{"formula": "thortveitite-type Y2Si2O7", "case": "Ag(Si), 1 in 6", "xc": "GAM", "total spin magnetic moment of the cell [Bohr magnetons]": 1, "largest local magnetic moment (spin contribution) [Bohr magnetons]": 0.314}
{"formula": "Ti3IrCo2", "sg": "P4/mmm", "case": "Mn substituting for Co, 1 in 8", "xc": "DFT-PBEsol", "remark": "doubtful", "total spin magnetic moment of the cell [Bohr magnetons]": 6.153}
{"formula": "LuGaB2O6", "sg": "R-3, #148", "case": "N(O), 16.7% N", "xc": "MVS", "total spin magnetic moment of the cell [Bohr magnetons]": 1, "largest local magnetic moment (spin contribution) [Bohr magnetons]": 0.590}
{"formula": "haydeeite (MgH6Cu3O6Cl2)", "case": "Mg(Cu)⁰, 36-atom cell", "xc": "N12", "total spin magnetic moment of the cell [Bohr magnetons]": 4.999, "largest local magnetic moment (spin contribution) [Bohr magnetons]": 0.580}
{"formula": "In2Al3PSb4", "sg": "Imm2, #44", "case": "Vac(Al)⁰ (site 2 of 3), 50-atom cell", "xc": "DFT-PBEsol", "remark": "doubtful: the moment doesn't fit the electron count, so bands are partly filled on this k-mesh", "total spin magnetic moment of the cell [Bohr magnetons]": 0.749, "largest local magnetic moment (spin contribution) [Bohr magnetons]": 0.084}
{"formula": "6H-ZnS", "sg": "P63mc", "case": "Rh substituting for Zn (site 2 of 3), 1 in 18", "xc": "PBEsol+SOC", "total spin magnetic moment of the cell [Bohr magnetons]": 2.994, "largest local magnetic moment (spin contribution) [Bohr magnetons]": 1.622, "maximum on-site orbital magnetic moment (absolute value) [Bohr magnetons]": 0.203}
{"formula": "CaIrO3-type MgGeO3", "case": "Au(Mg), 1 in 6", "xc": "DFT-PBEsol", "total spin magnetic moment of the cell [Bohr magnetons]": 1, "largest local magnetic moment (spin contribution) [Bohr magnetons]": 0.489}
{"formula": "LiBaOH", "sg": "P4/nmm, #129", "case": "Zn(Li), 1 in 8", "xc": "DFT-PBEsol", "remark": "doubtful: the moment doesn't fit the electron count, so bands are partly filled on this k-mesh", "total spin magnetic moment of the cell [Bohr magnetons]": 0.778, "largest local magnetic moment (spin contribution) [Bohr magnetons]": 0.079}
{"formula": "Ga2Te3", "sg": "I41md", "case": "Sb substituting for Te (2-fold site), 1 in 18", "xc": "SOGGA", "total spin magnetic moment of the cell [Bohr magnetons]": 1, "largest local magnetic moment (spin contribution) [Bohr magnetons]": 0.297}
{"formula": "alpha-As2Te3", "sg": "C2/m", "case": "Mo substituting for As (6-fold site), 12.5% Mo", "xc": "rev-vdW-DF2", "remark": "doubtful: the moment doesn't fit the electron count, so bands are partly filled on this k-mesh", "total spin magnetic moment of the cell [Bohr magnetons]": 2.781, "largest local magnetic moment (spin contribution) [Bohr magnetons]": 1.834}
{"formula": "CsLi2YBr6", "sg": "P1, #1", "case": "Cd(Li) (site 2 of 2), 1 in 6", "xc": "r2SCAN+D3(BJ)", "total spin magnetic moment of the cell [Bohr magnetons]": 1, "largest local magnetic moment (spin contribution) [Bohr magnetons]": 0.404}
{"formula": "L21 MnCo2Ge", "case": "Pt(Mn), 1 in 8", "xc": "DFT (r2SCAN)", "total spin magnetic moment of the cell [Bohr magnetons]": 39.01, "largest local magnetic moment (spin contribution) [Bohr magnetons]": 3.313}
{"formula": "spinel ZnGa2O4", "sg": "Fd-3m, #227", "case": "vanadium-on-zinc substitution, 1 in 4", "xc": "N12", "remark": "doubtful: the moment doesn't fit the electron count, so bands are partly filled on this k-mesh", "total spin magnetic moment of the cell [Bohr magnetons]": 2.706, "largest local magnetic moment (spin contribution) [Bohr magnetons]": 2.265}
{"formula": "MgCd3S2Se2", "sg": "Amm2, #38", "case": "Sb(Se), 1 in 8", "xc": "DFT-PBEsol", "remark": "doubtful", "total spin magnetic moment of the cell [Bohr magnetons]": 0.300, "largest local magnetic moment (spin contribution) [Bohr magnetons]": 0.078}
{"formula": "Ni8Ge", "sg": "I4/mmm, #139", "case": "Vac(Ni)⁰ (next to 2 Ge and 10 Ni), 27-atom cell", "xc": "DFT (r2SCAN)", "remark": "doubtful", "total spin magnetic moment of the cell [Bohr magnetons]": 11.47}
{"formula": "K3ScCl6", "sg": "R-3, #148", "case": "Pb(Sc), 1 in 4", "xc": "DFT (LDA)", "total spin magnetic moment of the cell [Bohr magnetons]": 0.996, "largest local magnetic moment (spin contribution) [Bohr magnetons]": 0.204}
{"formula": "Be2Cd2Zn3S7", "sg": "Cm, #8", "case": "In(Cd) (site 2 of 2), 1 in 6", "xc": "optB88-vdW", "remark": "doubtful: the moment doesn't fit the electron count, so bands are partly filled on this k-mesh", "total spin magnetic moment of the cell [Bohr magnetons]": 0.890, "largest local magnetic moment (spin contribution) [Bohr magnetons]": 0.228}
{"formula": "Sr2SnO4", "sg": "P42/ncm, #138", "case": "C(O) (site 1 of 3), 1 in 16", "xc": "r2SCAN+rVV10", "total spin magnetic moment of the cell [Bohr magnetons]": 2, "largest local magnetic moment (spin contribution) [Bohr magnetons]": 1.221}
{"formula": "MgTaRuIr", "sg": "F-43m, #216", "case": "Ta(Ru)⁰, 32-atom cell", "xc": "hybrid DFT (HSE06)", "remark": "doubtful", "total spin magnetic moment of the cell [Bohr magnetons]": 3, "largest local magnetic moment (spin contribution) [Bohr magnetons]": 1.344}
{"formula": "AuAgF6", "sg": "P312, #149", "case": "Ag(i)⁰, 24-atom cell", "xc": "vdW-DF", "remark": "doubtful", "total spin magnetic moment of the cell [Bohr magnetons]": 0.001, "largest local magnetic moment (spin contribution) [Bohr magnetons]": 0.000}
{"formula": "SiN2", "sg": "Pa-3", "case": "W substituting for Si, 1 in 16", "xc": "DFT (r2SCAN)", "total spin magnetic moment of the cell [Bohr magnetons]": 2}
{"formula": "GeS2", "sg": "I-42d, #122", "case": "Ir(Ge), 1 in 10", "xc": "mBEEF", "total spin magnetic moment of the cell [Bohr magnetons]": 1, "largest local magnetic moment (spin contribution) [Bohr magnetons]": 0.474}
{"formula": "Ca3Pt2Ni7", "sg": "R-3m", "case": "neutral Ni-on-Pt antisite, 36-atom cell", "xc": "DFT-PBEsol", "remark": "doubtful", "total spin magnetic moment of the cell [Bohr magnetons]": 6.45}
{"formula": "BaCaCuBiO5", "sg": "P4mm, #99", "case": "N(O) (4-fold site), 1 in 20", "xc": "r2SCAN+D3(BJ)-ATM", "remark": "doubtful", "total spin magnetic moment of the cell [Bohr magnetons]": 0.655, "largest local magnetic moment (spin contribution) [Bohr magnetons]": 0.121}
{"formula": "Rb3Mn2Br7", "sg": "I4/mmm, #139", "case": "Vac(Mn)⁰, 24-atom cell", "xc": "r2SCAN+rVV10", "remark": "not the ground state", "total spin magnetic moment of the cell [Bohr magnetons]": 13, "largest local magnetic moment (spin contribution) [Bohr magnetons]": 4.318}
{"formula": "La2YLu3O9", "sg": "P3m1, #156", "case": "Ba(Lu) (site 2 of 3), 1 in 9", "xc": "optPBE-vdW", "total spin magnetic moment of the cell [Bohr magnetons]": 1, "largest local magnetic moment (spin contribution) [Bohr magnetons]": 0.138}
{"formula": "InGa2Al2P5", "sg": "Cm", "case": "neutral P vacancy (next to 1 Al, 2 Ga and 1 In), 30-atom cell", "xc": "DFT-PBEsol", "remark": "doubtful", "total spin magnetic moment of the cell [Bohr magnetons]": 0.327, "largest local magnetic moment (spin contribution) [Bohr magnetons]": 0.031}
{"formula": "Ga4Se3S", "sg": "C2/m, #12", "case": "P(S), 1 in 4", "xc": "TM", "remark": "doubtful: the moment doesn't fit the electron count, so bands are partly filled on this k-mesh", "total spin magnetic moment of the cell [Bohr magnetons]": 0.562, "largest local magnetic moment (spin contribution) [Bohr magnetons]": 0.094}
{"formula": "B20 CoSi", "sg": "P213", "case": "Au substituting for Si, 1 in 16", "xc": "vdW-DF-cx", "remark": "doubtful", "total spin magnetic moment of the cell [Bohr magnetons]": 0.933}
{"formula": "hexagonal GeSb4Te7", "case": "Se(Ge), 1 in 4", "xc": "rVV10", "remark": "doubtful", "total spin magnetic moment of the cell [Bohr magnetons]": 0.208, "largest local magnetic moment (spin contribution) [Bohr magnetons]": 0.067}
{"formula": "spinel Mg2GeO4", "case": "Cu(Ge), 25% Cu", "xc": "DFT (LDA)", "remark": "doubtful: the moment doesn't fit the electron count, so bands are partly filled on this k-mesh", "total spin magnetic moment of the cell [Bohr magnetons]": 2.089, "largest local magnetic moment (spin contribution) [Bohr magnetons]": 0.732}
{"formula": "NbVO5", "sg": "Pnma, #62", "case": "Sc(Nb), 1 in 4", "xc": "DD-PBE0", "total spin magnetic moment of the cell [Bohr magnetons]": 2, "largest local magnetic moment (spin contribution) [Bohr magnetons]": 0.503}